Computed values

Crystal, Space group, System, Method, Result
KLa2PaO6, "P-3m1, no. 164", temperature: 300, DFT (PBEsol), "maximum directional κ_lat at T = 300 K from the phonon BTE with PBEsol force constants 6.10 W/m-K; phonon thermal conductivity κph in the direction where it is lowest, from the Boltzmann equation with the PBEsol functional at 300 K 1.79 W/m-K; lattice thermal conductivity anisotropy κ_max/κ_min at 300 K (PBEsol, BTE) 3.40; PBEsol-BTE mean phonon thermal conductivity at 300 K neglecting phonon-isotope scattering 4.68 W/m-K; mean relative phonon linewidth at 300 K (BTE, PBEsol) 2.7 %; relative contribution of phonon coherences to the lattice thermal conductivity at 300 K (BTE, PBEsol) 8 %"
Tl2SrO2, "P-3m1, no. 164", -, HSE06 hybrid DFT, formation energy -1.42 eV per atom